Calculated properties

DD-PBE0 on HSE06 geometries predicts that Sr on Hf's site next to Sr on Hf's site in HfO2 (Pca21) (charge 0, spin 1, about C1 symmetry, nucleus: O with 1 O at 1.46 Å, 2 Hf at 2.09 to 2.56 Å and 2 Sr at 2.39 to 2.48 Å, part of the defect, 3.35 Å from the atom with the most spin) (remark: the electron may be partly the host's own) has an a_iso(¹⁷O) of 0.26 MHz, a ¹⁷O dipolar hyperfine coupling T (A∥ = a_iso + 2T) of -0.35 MHz, a ¹⁷O quadrupolar coupling constant C_Q of -19.1 MHz and a site spin magnetisation (Voronoi-cell integration) of 0.001 electrons.